* HfPtS3Te [P3m1], +4.5% uniaxial strain along [0001], other dimensions held: hybrid DFT (HSE06) calculated lowest direct bandgap 1.420 eV, optical transition energy (median) 3.520 eV
* ordered Sc0.375Ga0.125Al0.5N [Cm], biaxial ε∥ = +2%, (010) plane: hybrid DFT (HSE06) calculated lowest direct bandgap 4.431 eV, E_strained − E_unstrained 9.202 meV per atom, average of the two in-plane principal stresses (tension taken as positive) 6.284 GPa
* krypton [Fm-3m], biaxial ε∥ = +2%, (111) plane: DD-RSH-CAM calculated lowest direct bandgap 12.58 eV [measured: unstrained Kr (solid, Fm-3m): band gap 11.6 eV (single crystal)]
* Ca2Pd2TeSeO12 [C2]: r2SCAN+rVV10 calculated lowest direct bandgap 2.191 eV
* B2SbAs [Cm]: GLLB-SC calculated lowest direct bandgap 0.893 eV
* C3H6O [P21/c], under 6 GPa pressure: rVV10 calculated lowest direct bandgap 3.375 eV
* VCoNiSi3 [R3m]: TASK calculated lowest direct bandgap 1.143 eV
* C14H8ClNO2 [P212121], under 4.5 GPa pressure: HSE06+D3(BJ) (remark: doubtful: the cell isn't fully relaxed) calculated lowest direct bandgap 2.614 eV